## Hf2NiAl3 (P6_3/mmc, No. 194)
optB86b-vdW results
N(E) within ~0.4 eV of EF: 0.837 states/eV per atom

## LiCaAs, film with its surfaces parallel to the (001) planes, about 8 Å thick, with Ba for the outermost Ca
HISS results
calculated bandgap: 0.87 eV

## ordered InP0.8As0.2 (R-3m, No. 166)
PET-MAD-S 1.6 (machine-learned potential) results
shear modulus (VRH average): 42.25 GPa
Young's modulus (Voigt–Reuss–Hill average): 106.5 GPa
C11: 128.7 GPa
C12: 45.85 GPa
C13: 48.79 GPa
C33: 121.2 GPa

## ordered In1.5Ga1.5S4 (Imm2, No. 44), neutral vacancy on the S sublattice (VS) (site 2 of 4), 28-atom cell
HSE06 results
N(E) within ~0.4 eV of EF: 0.162 states/eV per atom

## Na5HCl2F2 (C2/m, No. 12)
r2SCAN results
remark: doubtful
orientationally averaged effective hole mass (harmonic average): 4.503 m_e

## SrSi2-type barium disilicide, neutral Si self-interstitial (Si(i)), 24-atom cell
HSE06 results
remark: doubtful
calculated largest energy gap near the Fermi level: 0.343 eV
calculated E_gap (HOMO-LUMO): 0.343 eV
lab value: undoped BaSi2 (Pnma): band gap = 1.3 eV

## Au8In (C2/m), (100) surface, 8.6 Å film
PBEsol results
work function: 5.11 eV

## BaPb2SrO4 (Cmmm, No. 65)
PBEsol results
remark: doubtful
me*: 0.12 m_e